First-principles data

aqueous [RuO2F(OH)(H2O)], trigonal bipyramidal, triplet by ωB97M-V/SMD//B3LYP-D4 with no outer waters -> Ru–F Wiberg bond index 0.45, Wiberg bond index (WBI) of the Ru–oxo bond 1.50, Wiberg index W_Ru–OH 0.70, WBI for the Ru–O$_{water}$ bond 0.29